Computed values

trigonal ordered Hf1.5Zr1.5C2 (No. 156) | LDA (remark: doubtful: it includes the strain energy of another functional's geometry) | enthalpy of formation: -0.79 eV per atom
AlIn5NAs5 (Pm) | MACE-MPA-0 (machine-learned potential) | enthalpy of formation: -0.14 eV per atom
monoclinic SnSi2C3 (No. 8) | WC (remark: doubtful: it includes the strain energy of another functional's geometry) | enthalpy of formation: 0.23 eV per atom
cubic MnSe2 (No. 205), FM ordering | PBE | enthalpy of formation: -0.29 eV per atom
TlS (I4/mcm) | PET-OMAD-S (machine-learned potential) | enthalpy of formation: -0.13 eV per atom
cubic NaBi2 (No. 227) | AM05+SOC (remark: doubtful: it includes the strain energy of another functional's geometry) | enthalpy of formation: -0.15 eV per atom
monoclinic SrLuAl4Ge4 (No. 10) | SevenNet-0 (machine-learned potential) | enthalpy of formation: -0.38 eV per atom
hexagonal CeNiGa (No. 189) | LDA | enthalpy of formation: -0.59 eV per atom